Calculated properties

Vanadium at the titanium position (site 2 of 4) in triclinic Ta2Ti8C5 in P-1, #2 (1/16 substitution) was studied in r²SCAN, where its density of states within about 0.4 eV of the Fermi level equals 0.627 states/eV per atom.
Within vdW-DF-cx, the (110) surface plane of monoclinic V2In2O7 in C2/m, #12 (thickness t = 5.1 Å) is found to have a largest spin moment on one atom of 0.000 μB.
Within MACE-MPA-0 (machine-learned potential), the neutral titanium vacancy in cubic ordered Hf0.25Ti0.75NiSi in P-43m, #215 (24-atom cell, chemical potentials of the pure elements) is found to have a formation energy of 3.33 eV.
A neutral Ru vacancy in Ta2Ru in Cmcm (36-atom cell) was studied in r²SCAN, where its mean outward shift of the defect site's first shell of neighbours equals -0.074 Å and its largest shift of a host atom equals 0.096 Å.
Within MS1, the (100) surface plane of orthorhombic VOF in Pnma, #62 (thickness t = 10.5 Å) is found to have a net magnetic moment of 0.67 μB per atom.
Within HSEsol, a 2D slab of monoclinic SnSSe in C2/m, #12 (2-layer) is found to have an ionization potential of 6.72 eV.
Within r²SCAN, tetragonal Sn2AuPtSr in P4/nmm, #129 (remark: doubtful) is found to have a density of states within about 0.2 eV of the Fermi level of 0.356 states/eV per atom.
Within HSE, the neutral zinc vacancy (site 3 of 3) in tetragonal ordered Mg0.25Zn0.75Cu in P4/mmm, #123 (32 atoms per supercell) is found to have a density of states within about 0.4 eV of the Fermi level of 0.221 states/eV per atom.
Within HSE, neutral antisite nickel on the magnesium sublattice in hexagonal In3Ni3Mg2 in P63/mcm, #193 (32-atom cell, chemical potentials of the pure elements) (remark: doubtful: it includes the strain energy of another functional's geometry) is found to have a formation energy of 0.93 eV.
Within GGA-PBEsol, Bi substituting for Zn in Ca5ZnO6 in C2/m (1 in 4) is found to have a substitution energy of 2.54 eV.
Within LDA, a (100) thin film of HfNiAs2 (thickness ≈ 10 Å, indices referred to the ordered cell, Bi substituted for the outermost As) is found to have a density of states within about 0.2 eV of the Fermi level of 0.656 states/eV per atom.
Nb2VGe6 in C222 was studied in r²SCAN, where its volume equals 15.6 Å³ per atom.